Calculated properties

calcite-type InBO3 [R-3c] | an optimally tuned hybrid (PBE-based) | tuned amount of Fock exchange in the short range 29.6 % | ⟨r²⟩ − ⟨r⟩² of the Wannier function used for tuning 0.96 Å²
Ba3Sc2O6 [I4/mmm] | Boltzmann equation in the hybrid HSE06 | HSE06 BTE fraction of phonon thermal conductivity arising from intermode tunneling at room temperature 9.59 % | ratio of maximum to minimum directional lattice thermal conductivity at room temperature from the Boltzmann transport equation with HSE06 1.64 | phonon thermal conductivity κph in the direction where it is lowest, from the Boltzmann equation with HSE06 at room temperature 2.77 W m⁻¹ K⁻¹ | avg. phonon linewidth/frequency (300 K, BTE, HSE06) 2.99 % | average lattice thermal conductivity at room temperature (HSE06) 3.96 W m⁻¹ K⁻¹
Ca4HfN4 [#2] | DFT (r2SCAN) | volume 17 Å3/atom
TaNiB2 (210) [#62], spin-paired calculation | DFT (r2SCAN) | electron work function 4.7 eV